DFT results

When Be6SiO8 (P-42m) (temperature: 300) is calculated with r2SCAN meta-GGA, the r2SCAN-BTE phonon thermal conductivity at room temperature, maximised over all directions is 107.69 W/m-K, the average LTC at room temperature excluding isotope scattering, from r2SCAN Boltzmann transport calculations is 104.48 W/m-K, the r2SCAN BTE 4ph share of heat-carrying phonon scattering at room temperature is 1.9 %, the cutoff MFP giving half of the total lattice thermal conductivity at room temperature by the BTE with the r2SCAN meta-GGA is 101.9 nm, the lattice thermal conductivity along the a axis at room temperature from the Boltzmann transport equation with r2SCAN is 100.74 W/m-K and the lattice thermal conductivity along the b axis at room temperature (BTE, r2SCAN) is 100.74 W/m-K.
We ran r2SCAN meta-GGA on K4ZnO3 (potassium zinc oxide) (Cc) and found that its ρ_calc is 2.75 g/cm^3, its decomposition energy (negative if stable) is 27 meV/atom and its E_coh is 3.04 eV atom⁻¹.
We ran r²SCAN+rVV10 on the (01-11) surface of Pd2Pt (P-3m1) and found that its E_surf is 2.0 J m⁻².
We ran r2SCAN meta-GGA on NO5Sc6 (P4/mmm) and found that its K0 is 195 GPa.
When Zr3SiO8 (I-42m) is calculated with DD-r²SCANH with spin-orbit coupling, the calculated energy band gap is 6.5 eV.
When ordered Cd0.5Zn0.5O (Pmc2_1) (temperature: 300) is calculated with Boltzmann equation in r²SCAN, the r2SCAN direction-averaged lattice thermal conductivity κL at room temperature is 11.1 W/m-K, the minimum principal component of κph(300 K) from the BTE at the r²SCAN level is 8.50 W/m-K, the max/min LTC anisotropy at room temperature (DFT-r2SCAN + BTE) is 1.56, the r2SCAN BTE mode-averaged phonon linewidth normalized by frequency at room temperature is 1.14 % and the wave-like tunneling fraction of the lattice thermal conductivity at room temperature from the Boltzmann transport equation with r2SCAN is 1.10 %.
When CoPtSn4 (P4/mmm) is calculated with r2SCAN meta-GGA, the volume is 21 A^3/atom.
When CaSb2Te4 (R-3m) is calculated with r²SCAN's bands fitted to HSE06's (with spin-orbit coupling), the Eg used (HSE06+SOC) is 0.53 eV.
We ran r²SCANh on cesium tetragermanate (P6_3/m) and found that its magnetic moment per atom is 0.0 μB/atom.
When GeSiC2 (P-4m2) is calculated with r2SCAN meta-GGA, the K0 is 209 GPa.
We ran r2SCAN meta-GGA on the In-Pb-Sn-Bi compound In2PbSnBi2 (P-6m2) and found that its E_form is 0.1 eV atom⁻¹.
When HfNbN2 (hafnium niobium nitride) (R-3m) is calculated with a learned potential, on a structure that the potential relaxed and DFT didn't, the V_MLIP (MLIP-relaxed geometry, not DFT-relaxed) is 11.06 A^3/atom, the formation energy from a machine-learning potential on its own relaxed structure without DFT relaxation is -1.518 eV atom⁻¹ and the ML-potential decomposition energy (negative if stable, structure relaxed by the potential and not by DFT) is 72 meV/atom.